Calculated properties

| Compound | Symmetry | Method | Remark | CaYTeSe–MgYTeSe mixing energy (R3m endmembers as reference) [meV per atom] |
|---|---|---|---|---|
| Ca2MgY3Te3Se3 | Cm | r2SCAN+SOC | doubtful: it includes the strain energy of another functional's geometry | 9.221 |